First-principles data

Formula	Space group	Case	Method	Remark	Dissolution energy of Na, referenced to bulk Na [eV]
Ta	Im-3m	Na at a substitutional site (Na_Ta)	optB86b-vdW on r2SCAN geometries	not checked against measurements	3.40